orthorhombic FeP₂ (iron diphosphide) in Pnnm, No. 58, same cell size and shape as RuP₂ by GW (G0W0@PBEsol) → calculated VBM–CBM gap 0.42 eV; vs observed: unstrained FeP2 (Pnnm): band gap = 0.37 eV
trigonal C₂Cs₂Pd in P3̄m1, No. 164 by DFT (PBEsol) → calculated min. direct gap 1.692 eV
clausthalite (lead selenide), -1.5% biaxial strain in (111), no Poisson relaxation by DFT (PBE) → E_strain 4.693 meV atom⁻¹, mean in-plane stress σ∥ (positive = tensile) -1.710 GPa
tetragonal Ca₂STe in P4/mmm, No. 123 by DFT (PBEsol) → ρ_calc 3.672 g/cc, mean NN distance 3.003 Å, average distance between S and its 6 nearest neighbours 3.004 Å, average distance between Te and its 6 nearest neighbours 3.004 Å